First-principles data

Compound & Symmetry & System & Method & Remark & Result \\
\hline
beta-Si$_3$N$_4$ & No. 176 & point defect Re$_{Si}$, charge +1, spin 1, about Cs symmetry, nucleus: N with 2 Si at 1.76 Å and 1 Re at 1.94 Å, 1.94 Å from the atom with the most spin & r²SCAN on HSE06 geometries & - & ¹⁴N nuclear quadrupole coupling constant -1.61 MHz; N↑ − N↓ in the atom's Voronoi cell 0.139 electrons \\
Mo(110) (clean surface) & - & C atom (bonded to 2 H, and to 3 Mo of the surface) of intact adsorbed CH2, at a coverage of 0.89/nm² & r²SCAN ΔSCF on r²SCAN+rVV10 geometries & - & C 1s core-level binding energy relative to E$_F$ (calibrated against one experimental peak) 283.35 eV \\
Si diffusion along the Σ7(321)[$\bar{1}$11] STGB in fcc Al & - & - & DFT-r2SCAN & this method missed its lab check & Q ∥ [$\bar{1}$11] (incl. any defect formation) 0.97 eV; Q ∥ [1$\bar{4}$5] (incl. any defect formation) 0.99 eV; change in diffusion activation energy from bulk to boundary (direction of lowest activation energy) -0.38 eV; activation energy of the triple product sδD_gb minus that of bulk diffusion (easiest direction) -0.75 eV \\
amorphous indium-zinc oxide (1:2 In:Zn) & - & O atom (bonded to 4 In at 2.18 to 2.25 Å), quenched sample no. 5, free of defects & r²SCAN with semicore states & such values missed their lab check; a learned potential made the glass & oxygen-17 quadrupolar coupling C_Q 1.87 MHz \\
wurtzite AlN & - & Sc$_{Al}$–V$_{Al}$ complex, charge -1, spin 1, about Cs symmetry, nucleus: Al with 4 N at 1.87 to 1.89 Å, 1.89 Å from the atom with the most spin, mean of 2 alike & DFT-HSE06 & the isotropic part lacks core polarization & ²⁷Al isotropic hyperfine coupling constant -12.4 MHz; b(²⁷Al) = (A$_∥$ − A$_{iso}$)/2 0.71 MHz \\
gaseous GaH2(NH3) & - & name: amminedihydridogallium & binary-encounter-Bethe (BEB) theory on Hartree-Fock orbitals with an ωB97M-V threshold & this method missed its lab check & peak value of the total electron ionisation cross-section Q$_{ion}$ 7.48 Å² \\
reaction Ni(CO)4* → Ni(CO)3* + CO* on Ni-terminated δ-Ni2Si(100) (axes b < a < c) precovered with 2.9 N(CH3)2 per nm² & - & 1.05 nm² surface supercell & harmonic transition-state theory on RPBE//rev-vdW-DF2 & the layer rearranges into a higher form than its reference, and a lower one may exist; an adsorbed state may be short-lived; it may split as it lands; the saddle is mainly another motion than the bond's breaking; may be too fast, as any rise to the separated fragments isn't counted; the reactant is unbound in this method, so this means little & 200 °C forward rate constant, log10(k/s⁻¹) 12.7; 300 °C forward rate constant, log10(k/s⁻¹) 12.7; 400 °C forward rate constant, log10(k/s⁻¹) 12.7 \\
cubic CdSe & No. 216 & under [110] uniaxial tensile stress & HSE06 on r²SCAN geometries & on a coarse k-mesh that may miss the band edges & bandgap at the r2SCAN peak stress 1.16 eV \\